Simulation summary

Within r²SCAN, TlBiSTe [R3m] (on the lattice of KBiSTe) is found to have a lowest optical phonon at the zone centre (negative if imaginary) of 38.35 cm⁻¹. Within r²SCAN, RbLaTl₂Br₆ [R3] is found to have a lowest optical phonon at the zone centre (negative if imaginary) of 28.32 cm⁻¹, a mean electronic relative permittivity of 3.152, a long-wavelength refractive index (mean over directions) of 1.776 and a birefringence (extraordinary less ordinary index) of -0.030. Within PET-MAD-S 1.6 (machine-learned potential), BaMgAg$_{2}$Au [Imm2] is found to have a lowest optical phonon at the zone centre (negative if imaginary) of 63.55 cm⁻¹. Within PBEsol, LaCoP [I4$_{1}$md] is found to have a lowest optical phonon at the zone centre (negative if imaginary) of 81.80 cm⁻¹.